First-principles data

Task: estimate the mBEEF result for trigonal calcium iron lead oxide Ca3Fe2PbO9 [P-3m1, No. 164] (remark: doubtful: it includes the strain energy of another functional's geometry).
Answer: formation enthalpy -2.00 eV per atom

Task: estimate the LDA result for hexagonal calcium rhodium indium germanide CaRh3InGe [P-6m2, No. 187].
Answer: formation enthalpy -0.51 eV per atom

Q: What does SevenNet-l3i5 (machine-learned potential) give for cubic lanthanum aluminum fluoride LaAlF6 [Fm-3m, No. 225]?
A: The formation enthalpy is -3.88 eV per atom.

Task: estimate the LAK result for tetragonal Mg-Ga compound Mg2Ga [P4/nmm, No. 129].
Answer: formation enthalpy -0.06 eV per atom
In the lab, Mg2Ga (P-62c) shows a formation enthalpy of -27.2 kJ/mol, or -0.0941 eV/atom (derived from measured fusion and liquid mixing enthalpies, fusion and mixing calorimetry).